First-principles data

cubic SnTe₂ [No. 205]; PBEsol; cell parameter a: 7.459 Å
NbS₂, nanosheet; LDA; cell parameter a: 3.296 Å; height difference Δz between the highest and lowest atoms: 3.066 Å